{"compound": "fluorinated monoclinic ZrO2(-111), with 18.0 F per nm²", "system": "reaction ZrCl4* → Zr vacancy + ZrCl4(g) at a top Zr atom (originally bonded to 6 F; already out on the surface, 6.4 Å from its lattice site), in a rebuilt form of the surface, 1.33 nm² cell", "method": "rev-vdW-DF2//r2SCAN+rVV10", "remark": "not checked against measurements; a state may be metastable; the surface has many rebuilt forms, and lower ones may exist; the surface is metastable, as it has a lower form", "desorption energy of the etch product [eV]": 1.60}